Computed values

Fe(110) on Nb2O5(100) (B-type pentoxide structure) was studied in r2SCAN+rVV10 (remark: this method failed a lab check: a work of adhesion's change between two substrates), where its interfacial cleavage energy equals 1.93 J/m2, its adhesion work (no more than twice the surface energy of the metal) equals 1.93 J/m2 and its angle of contact equals 109 deg.
Within r2SCAN+rVV10, a CaZrO$_3$ (010) [Pnma]/SrTiO$_3$ (100) [Pm-3m] junction is found to have a work of separation (WoS) of 3.10 J/m2, a d$_{min}$ (film–substrate) of 1.92 Å and an interface dipole of -2.11 eV.
Within r2SCAN+rVV10, I41/amd TiO2(112) on F-43m AlAs(110) is found to have a work of separation (WoS) of 0.897 J/m2, a d$_{min}$ (film–substrate) of 1.74 Å and an interface dipole of -0.150 eV.
Fm-3m RbF(100) on Fm-3m PbSe(100) was studied in r2SCAN+rVV10, where its work of separation (WoS) equals 0.281 J/m2, its d$_{min}$ (film–substrate) equals 2.48 Å and its interface dipole equals -1.29 eV.
Within r2SCAN+rVV10, a Zr$_3$O (0001) [R-3c]/MgO (100) [Fm-3m] junction (remark: this method failed a lab check: work of separation) is found to have a work of separation (WoS) of 1.33 J/m2.
Within r2SCAN+rVV10, a TiO$_2$ (100) [P4$_2$/mnm]/SnS (100) [Pnma] junction is found to have a work of separation (WoS) of 0.341 J/m2, a d$_{min}$ (film–substrate) of 2.86 Å and an interface dipole of 0.577 eV.
a Ca$_4$Sb$_2$O (001) [I4/mmm]/BeS (110) [F-43m] junction was studied in r2SCAN+rVV10, where its work of separation (WoS) equals 0.375 J/m2, its d$_{min}$ (film–substrate) equals 2.74 Å and its interface dipole equals -0.614 eV.
a RbCl (100) [Fm-3m]/InGaO$_3$ (10-12) [P6$_3$/mmc] junction was studied in r2SCAN+rVV10, where its work of separation (WoS) equals 0.424 J/m2, its d$_{min}$ (film–substrate) equals 2.53 Å and its interface dipole equals -1.18 eV.